Relaxed structures from a DFT study of SiH2CH3 adsorbed on Si-terminated NbSi2(10-12) precovered with 13.7 Si per nm²

They can include metastable forms and reference structures, such as a clean host or a free molecule. Learned potentials proposed many of the starting structures, and made any amorphous part.

A slab (CH5Nb27Si82), relaxed in rev-vdW-DF2 with the first 45 atoms held:
115
Lattice="14.3393 0 0 -4.658 10.7008 0 0 0 27.5" pbc="T T F"
Si 10.837 1.617 6
Si 6.56 2.243 6.037
Si -0.275 5.184 6
Si 9.787 5.81 6.037
Si 2.952 8.751 6
Si -1.325 9.377 6.037
Si 13.782 0.504 6.487
Si 2.67 4.071 6.487
Si 5.897 7.638 6.487
Nb 8.364 0.541 6.881
Si 4.105 1.081 6.863
Nb 11.592 4.108 6.881
Si 7.332 4.648 6.863
Nb 0.479 7.674 6.881
Si 10.559 8.215 6.863
Nb 0.284 2.986 7.313
Nb 3.511 6.553 7.313
Nb 6.738 10.12 7.313
Nb 1.702 0.082 7.744
Nb 4.929 3.648 7.744
Nb 8.156 7.215 7.744
Si 9.119 3.031 7.763
Si -1.993 6.598 7.763
Si 1.234 10.165 7.763
Si 12.238 1.901 8.138
Si 1.126 5.468 8.138
Si 4.353 9.035 8.138
Si 6.803 2.023 8.588
Si 2.526 2.649 8.626
Si 10.03 5.59 8.588
Si 5.753 6.216 8.626
Si -1.082 9.157 8.588
Si 8.981 9.783 8.626
Si 9.748 0.911 9.076
Si -1.364 4.478 9.076
Si 1.863 8.045 9.076
Nb 4.331 0.947 9.47
Si 0.071 1.487 9.451
Nb 7.558 4.514 9.47
Si 3.298 5.054 9.451
Nb 10.785 8.081 9.47
Si 6.525 8.621 9.451
Nb 10.589 3.393 9.901
Nb -0.523 6.96 9.901
Nb 2.704 10.526 9.901
Nb 11.998 0.481 10.341
Si 5.08 3.427 10.309
Nb 0.886 4.067 10.346
Si 8.325 7.015 10.329
Nb 4.113 7.63 10.305
Si -2.806 10.548 10.325
Si 8.212 2.293 10.675
Si 11.464 5.839 10.71
Si 0.318 9.42 10.714
Si 5.935 5.971 11.133
Si 2.78 2.435 11.173
Si 12.853 3.047 11.156
Si 1.729 6.65 11.172
Si 9.234 9.553 11.181
Si 4.941 10.184 11.166
Si 9.012 4.891 11.596
Si 5.722 1.34 11.669
Si -2.131 8.41 11.668
Nb 0.313 1.321 12.112
Si 10.387 1.919 12.091
Nb 3.528 4.949 12.057
Si -0.744 5.493 12.122
Nb 6.741 8.479 12.137
Si 2.544 9.04 12.162
Nb 3.334 0.24 12.438
Nb 6.58 3.796 12.403
Nb 9.762 7.345 12.526
Nb 7.976 0.929 12.878
Si 1.213 3.764 12.882
Nb 11.203 4.428 12.938
Si 4.236 7.474 12.893
Si 12.078 0.178 12.984
Nb 0.089 8.023 12.958
Si 7.463 6.144 13.067
Si 4.275 2.696 13.258
Si -3.571 9.69 13.359
Si 1.053 10.391 13.543
Si 12.785 2.48 13.553
Si 8.845 3.342 13.55
Si 1.702 6.017 13.699
Si -2.227 6.779 13.745
Si 5.127 10.036 13.799
Si 1.652 1.876 14.422
Si 8.422 8.722 14.374
Si 4.27 5.632 14.51
Si 5.984 7.615 14.618
Si 13.973 0.368 14.753
Si -1.509 9.776 14.753
Si 6.773 4.851 14.965
Si 8.958 6.248 15.052
Si 3.944 1.328 15.229
Si 0.785 4.102 15.266
Si 6.685 0.819 15.448
Si 8.842 1.803 15.376
Si 12.606 3.973 15.395
Si 1.303 7.789 15.362
Si 10.056 4.136 15.534
Si 10.825 0.56 15.749
Si -1.094 7.656 15.665
Si 2.386 5.734 16.139
Si 5.107 9.177 16.188
Si 12.839 1.703 16.416
Si 2.703 9.438 16.365
Si 2.145 9.439 18.655
H 0.701 9.829 18.749
H 1.818 7.008 19.107
H 2.955 10.53 19.289
H 3.496 7.493 19.44
C 2.445 7.803 19.534
H 2.207 7.895 20.604

A slab (CH5Nb27Si82), relaxed in rev-vdW-DF2 with the first 45 atoms held:
115
Lattice="14.3393 0 0 -4.658 10.7008 0 0 0 27.5" pbc="T T F"
Si 10.837 1.617 6
Si 6.56 2.243 6.037
Si -0.275 5.184 6
Si 9.787 5.81 6.037
Si 2.952 8.751 6
Si -1.325 9.377 6.037
Si 13.782 0.504 6.487
Si 2.67 4.071 6.487
Si 5.897 7.638 6.487
Nb 8.364 0.541 6.881
Si 4.105 1.081 6.863
Nb 11.592 4.108 6.881
Si 7.332 4.648 6.863
Nb 0.479 7.674 6.881
Si 10.559 8.215 6.863
Nb 0.284 2.986 7.313
Nb 3.511 6.553 7.313
Nb 6.738 10.12 7.313
Nb 1.702 0.082 7.744
Nb 4.929 3.648 7.744
Nb 8.156 7.215 7.744
Si 9.119 3.031 7.763
Si -1.993 6.598 7.763
Si 1.234 10.165 7.763
Si 12.238 1.901 8.138
Si 1.126 5.468 8.138
Si 4.353 9.035 8.138
Si 6.803 2.023 8.588
Si 2.526 2.649 8.626
Si 10.03 5.59 8.588
Si 5.753 6.216 8.626
Si -1.082 9.157 8.588
Si 8.981 9.783 8.626
Si 9.748 0.911 9.076
Si -1.364 4.478 9.076
Si 1.863 8.045 9.076
Nb 4.331 0.947 9.47
Si 0.071 1.487 9.451
Nb 7.558 4.514 9.47
Si 3.298 5.054 9.451
Nb 10.785 8.081 9.47
Si 6.525 8.621 9.451
Nb 10.589 3.393 9.901
Nb -0.523 6.96 9.901
Nb 2.704 10.526 9.901
Nb 12.003 0.48 10.316
Si 5.082 3.427 10.308
Nb 0.889 4.068 10.344
Si 8.324 7.014 10.33
Nb 4.114 7.635 10.324
Si -2.805 10.549 10.316
Si 8.214 2.272 10.703
Si 11.464 5.839 10.706
Si 0.314 9.425 10.701
Si 12.856 3.05 11.106
Si 5.942 5.978 11.145
Si 2.793 2.441 11.173
Si 1.727 6.642 11.163
Si 9.242 9.544 11.171
Si 4.932 10.17 11.195
Si 9.004 4.887 11.609
Si -2.135 8.407 11.649
Si 5.752 1.336 11.674
Nb 0.322 1.325 12.122
Si 10.426 1.882 12.135
Nb 3.538 4.96 12.067
Si -0.746 5.504 12.118
Si 2.489 9.043 12.109
Nb 6.743 8.498 12.177
Nb 3.332 0.234 12.421
Nb 6.582 3.788 12.403
Nb 9.769 7.339 12.509
Si 12.241 0.221 12.883
Si 1.245 3.771 12.875
Si 4.217 7.489 12.924
Nb 0.08 8.032 12.919
Nb 8.002 0.848 12.965
Nb 11.2 4.439 12.95
Si 7.463 6.152 13.097
Si 4.281 2.691 13.256
Si -3.538 9.658 13.35
Si 12.826 2.577 13.468
Si 8.846 3.295 13.535
Si 0.999 10.433 13.566
Si 1.696 6.023 13.67
Si -2.223 6.803 13.751
Si 5.429 10.267 13.885
Si 8.477 8.661 14.386
Si 1.535 1.943 14.477
Si 4.35 5.617 14.533
Si 5.974 7.71 14.624
Si 13.971 0.303 14.728
Si -1.528 9.764 14.745
Si 6.747 4.753 14.934
Si 3.765 1.351 15.209
Si 8.757 6.262 15.192
Si 1.445 7.861 15.204
Si 3.274 9.482 15.212
Si 0.77 4.188 15.263
Si 12.586 4.007 15.376
Si 6.668 0.738 15.547
Si 8.751 1.91 15.499
Si 10.002 4.188 15.509
Si -0.991 7.67 15.637
Si 10.6 0.518 16.022
Si 2.444 5.813 16.135
Si 12.659 1.694 16.195
Si 5.179 8.997 16.543
H -3.943 10.094 17.654
H 0.711 2.404 18.146
Si -0.485 1.504 18.221
H 8.846 9.743 18.462
C 9.719 10.412 18.463
H 12.98 1.977 19.34
H -4.091 10.289 19.419

A slab (CH5Nb27Si82), relaxed in rev-vdW-DF2 with the first 45 atoms held:
115
Lattice="14.3393 0 0 -4.658 10.7008 0 0 0 27.5" pbc="T T F"
Si 10.837 1.617 6
Si 6.56 2.243 6.037
Si -0.275 5.184 6
Si 9.787 5.81 6.037
Si 2.952 8.751 6
Si -1.325 9.377 6.037
Si 13.782 0.504 6.487
Si 2.67 4.071 6.487
Si 5.897 7.638 6.487
Nb 8.364 0.541 6.881
Si 4.105 1.081 6.863
Nb 11.592 4.108 6.881
Si 7.332 4.648 6.863
Nb 0.479 7.674 6.881
Si 10.559 8.215 6.863
Nb 0.284 2.986 7.313
Nb 3.511 6.553 7.313
Nb 6.738 10.12 7.313
Nb 1.702 0.082 7.744
Nb 4.929 3.648 7.744
Nb 8.156 7.215 7.744
Si 9.119 3.031 7.763
Si -1.993 6.598 7.763
Si 1.234 10.165 7.763
Si 12.238 1.901 8.138
Si 1.126 5.468 8.138
Si 4.353 9.035 8.138
Si 6.803 2.023 8.588
Si 2.526 2.649 8.626
Si 10.03 5.59 8.588
Si 5.753 6.216 8.626
Si -1.082 9.157 8.588
Si 8.981 9.783 8.626
Si 9.748 0.911 9.076
Si -1.364 4.478 9.076
Si 1.863 8.045 9.076
Nb 4.331 0.947 9.47
Si 0.071 1.487 9.451
Nb 7.558 4.514 9.47
Si 3.298 5.054 9.451
Nb 10.785 8.081 9.47
Si 6.525 8.621 9.451
Nb 10.589 3.393 9.901
Nb -0.523 6.96 9.901
Nb 2.704 10.526 9.901
Nb 11.997 0.481 10.347
Si 5.081 3.428 10.31
Nb 0.886 4.066 10.346
Si 8.325 7.014 10.327
Nb 4.112 7.63 10.306
Si -2.805 10.548 10.324
Si 8.212 2.294 10.675
Si 11.465 5.838 10.712
Si 0.319 9.421 10.713
Si 5.934 5.969 11.133
Si 2.78 2.435 11.173
Si 12.852 3.045 11.154
Si 1.729 6.65 11.173
Si 9.233 9.555 11.18
Si 4.942 10.186 11.163
Si 9.015 4.887 11.593
Si 5.721 1.341 11.669
Si -2.128 8.41 11.667
Nb 0.316 1.322 12.113
Si 10.383 1.923 12.09
Nb 3.525 4.948 12.055
Si -0.743 5.492 12.122
Nb 6.742 8.478 12.134
Si 2.545 9.039 12.163
Nb 3.336 0.239 12.435
Nb 6.58 3.797 12.406
Nb 9.766 7.345 12.522
Nb 7.974 0.932 12.877
Si 1.211 3.765 12.881
Nb 11.202 4.429 12.943
Si 4.25 7.478 12.895
Si 12.056 0.174 13.009
Nb 0.091 8.024 12.958
Si 7.468 6.143 13.059
Si 4.276 2.695 13.258
Si -3.572 9.691 13.355
Si 12.789 2.481 13.544
Si 1.054 10.394 13.545
Si 8.845 3.345 13.558
Si 1.701 6.017 13.701
Si -2.224 6.778 13.746
Si 5.095 10.001 13.787
Si 1.649 1.884 14.424
Si 8.421 8.721 14.371
Si 4.246 5.638 14.504
Si 6.017 7.579 14.63
Si -1.512 9.775 14.749
Si 13.976 0.366 14.751
Si 6.787 4.89 14.98
Si 9.031 6.234 15.003
Si 3.928 1.33 15.228
Si 0.788 4.107 15.266
Si 8.855 1.78 15.362
Si -1.721 3.958 15.396
Si 1.302 7.787 15.363
Si 6.691 0.814 15.455
Si 10.075 4.119 15.546
Si 10.853 0.55 15.715
Si -1.097 7.659 15.666
Si 2.381 5.737 16.154
Si 5.124 9.171 16.163
Si 12.85 1.694 16.427
Si 2.719 9.426 16.352
Si 2.232 9.404 18.657
H 0.758 9.627 18.817
H 7.609 1.055 19.075
H 2.568 8.071 19.25
H 4.287 10.62 19.385
C 7.863 0.075 19.505
H 7.639 0.104 20.581

A slab (CH5Nb27Si82), relaxed in rev-vdW-DF2 with the first 45 atoms held:
115
Lattice="14.3393 0 0 -4.658 10.7008 0 0 0 27.5" pbc="T T F"
Si 10.837 1.617 6
Si 6.56 2.243 6.037
Si -0.275 5.184 6
Si 9.787 5.81 6.037
Si 2.952 8.751 6
Si -1.325 9.377 6.037
Si 13.782 0.504 6.487
Si 2.67 4.071 6.487
Si 5.897 7.638 6.487
Nb 8.364 0.541 6.881
Si 4.105 1.081 6.863
Nb 11.592 4.108 6.881
Si 7.332 4.648 6.863
Nb 0.479 7.674 6.881
Si 10.559 8.215 6.863
Nb 0.284 2.986 7.313
Nb 3.511 6.553 7.313
Nb 6.738 10.12 7.313
Nb 1.702 0.082 7.744
Nb 4.929 3.648 7.744
Nb 8.156 7.215 7.744
Si 9.119 3.031 7.763
Si -1.993 6.598 7.763
Si 1.234 10.165 7.763
Si 12.238 1.901 8.138
Si 1.126 5.468 8.138
Si 4.353 9.035 8.138
Si 6.803 2.023 8.588
Si 2.526 2.649 8.626
Si 10.03 5.59 8.588
Si 5.753 6.216 8.626
Si -1.082 9.157 8.588
Si 8.981 9.783 8.626
Si 9.748 0.911 9.076
Si -1.364 4.478 9.076
Si 1.863 8.045 9.076
Nb 4.331 0.947 9.47
Si 0.071 1.487 9.451
Nb 7.558 4.514 9.47
Si 3.298 5.054 9.451
Nb 10.785 8.081 9.47
Si 6.525 8.621 9.451
Nb 10.589 3.393 9.901
Nb -0.523 6.96 9.901
Nb 2.704 10.526 9.901
Nb 12.003 0.48 10.319
Si 5.082 3.427 10.307
Nb 0.889 4.067 10.343
Si 8.325 7.014 10.33
Nb 4.115 7.635 10.324
Si -2.806 10.55 10.317
Si 8.214 2.272 10.702
Si 11.464 5.838 10.706
Si 0.314 9.425 10.7
Si 12.857 3.049 11.107
Si 5.942 5.978 11.144
Si 2.794 2.44 11.171
Si 1.728 6.641 11.161
Si 9.242 9.544 11.173
Si 4.932 10.17 11.194
Si 9.005 4.887 11.608
Si -2.134 8.407 11.649
Si 5.752 1.336 11.672
Nb 0.321 1.322 12.127
Si 10.425 1.883 12.133
Nb 3.539 4.96 12.067
Si -0.746 5.503 12.117
Si 2.49 9.043 12.108
Nb 6.743 8.499 12.178
Nb 3.332 0.234 12.423
Nb 6.583 3.788 12.4
Nb 9.769 7.339 12.511
Si 12.245 0.219 12.894
Si 1.248 3.77 12.871
Si 4.216 7.487 12.923
Nb 0.081 8.03 12.917
Nb 8 0.85 12.964
Nb 11.2 4.439 12.951
Si 7.463 6.152 13.094
Si 4.283 2.691 13.254
Si -3.538 9.657 13.349
Si 12.821 2.573 13.467
Si 8.846 3.296 13.535
Si 0.999 10.431 13.563
Si 1.7 6.026 13.667
Si -2.222 6.803 13.75
Si 5.419 10.255 13.879
Si 8.478 8.662 14.39
Si 1.543 1.94 14.47
Si 4.354 5.617 14.533
Si 5.974 7.706 14.624
Si -1.527 9.762 14.746
Si 13.987 0.294 14.754
Si 6.752 4.75 14.933
Si 3.776 1.349 15.205
Si 8.764 6.261 15.184
Si 1.447 7.863 15.202
Si 3.272 9.486 15.214
Si 0.773 4.191 15.251
Si 12.593 3.997 15.38
Si 6.665 0.741 15.543
Si 8.742 1.919 15.502
Si 10.006 4.189 15.511
Si -0.988 7.668 15.636
Si 10.597 0.531 16.003
Si 2.445 5.814 16.132
Si 12.662 1.687 16.208
Si 5.188 9.012 16.533
H 1.711 1.752 17.755
Si 13.638 1.5 18.35
H 1.026 3.308 18.292
C 1.029 2.224 18.479
H 13.656 0.034 18.655
H 12.705 2.17 19.311
H 1.429 2.053 19.489
